First-principles data

Crystal	System	Theory	Remark	Result
CCO(ads) → C2(ads) + O(ads) on the Mo(110) surface	-	RPBE//rev-vdW-DF2	-	E_a from the adsorbed reactant 0.72 eV
*SiI2N(CH3)2 → *N(CH3)2 + *SiI2 on the Si-terminated (10-12) facet of TaSi2	-	r2SCAN+rVV10//rev-vdW-DF2	the same calculation in rev-vdW-DF2 missed its lab check	E_a from the adsorbed reactant 0.69 eV
H2O* → OH* + H* on Ru(0001) precovered with 11.8 O/nm²	1.02 nm² of surface per periodic cell	RPBE//rev-vdW-DF2	the layer rearranges into a higher form than its reference, and a lower one may exist	E_a from the adsorbed reactant 1.58 eV
CH3C(CH3)NH2(ads) → CH3C(CH2)NH2(ads) + H(ads) on the Rh(111) surface	-	optB88-vdW//rev-vdW-DF2	the same calculation in rev-vdW-DF2 missed its lab check	E_a from the adsorbed reactant 0.69 eV
reaction RuCp2* → Ru(cyclo[CCHCHCHCH])(Cp)* + H* on Al-terminated RuAl(100) precovered with 5.0 C2H5 per nm²	1.61 nm² of surface per periodic cell	optB88-vdW//rev-vdW-DF2	the same calculation in rev-vdW-DF2 missed its lab check on clean surfaces' barriers	E_a from the adsorbed reactant 2.11 eV; transition-state level on the energy profile, with the gas-phase reactant as zero 1.46 eV; transition-state destabilization relative to the clean surface, both energies referenced to the gas (positive = less stable) 1.12 eV
CF3C(O)CCOH(ads) → CF3C(O)CCO(ads) + H(ads) on the Ir(211) surface	-	RPBE//rev-vdW-DF2	-	E_a from the adsorbed reactant 0.64 eV; transition-state level on the energy profile, with the gas-phase reactant as zero -2.04 eV